Simulation summary

1. amorphous InGaZnO4 generated with a cooling rate of 3 K/ps, O atom (neighbours In at 2.09 Å (which has 6 O), In at 2.10 Å (5 O), In at 2.11 Å (6 O)), sample 8, generated by quenching, no defect introduced, smeared by 1 eV, energy axis anchored to the peak position measured for ZnO: r2SCAN with a full core hole (remark: not checked against measurements; a learned potential made the glass) O K-edge σ_abs at peak 1 of 3 1.19 Mb, maximum cross-section σ_max of O K-edge absorption peak 2 of 3 0.88 Mb, O K-edge XAS peak height (absolute cross section, 3rd of 3 peaks) 0.38 Mb